Calculated properties

## FeZrSbO₆ in P312
r²SCAN+U results
spacing between the uppermost valence band and the next one of like spin: 0.18 eV

## Li₃CeBi₂ in P3̄m1
r2SCAN results
spacing between the uppermost valence band and the next one of like spin: 0.00 eV

## CaNi₄O₈ in R3̄m
r²SCAN+U results
spacing between the uppermost valence band and the next one of like spin: 0.13 eV

## eldfellite-type NaV(SO₄)₂
r²SCAN+U results
spacing between the uppermost valence band and the next one of like spin: 0.39 eV